Task: estimate the DFT (r2SCAN) result for H at an interstitial site in low-density amorphous InGaZnO₄, ρ = 5.53 g cm⁻³ (charge state +1, H forms a hydroxyl on an O with two Zn neighbours (2.03, 2.06 Å) and one In (2.47 Å), nearest other O 2.88 Å from H) (remark: a learned potential made the glass; this method's wavenumbers just missed their lab check).
Answer: harmonic O-H stretch wavenumber 3730 cm-1, O-H bond length 0.968 Å and Bader charge of H 0.57 e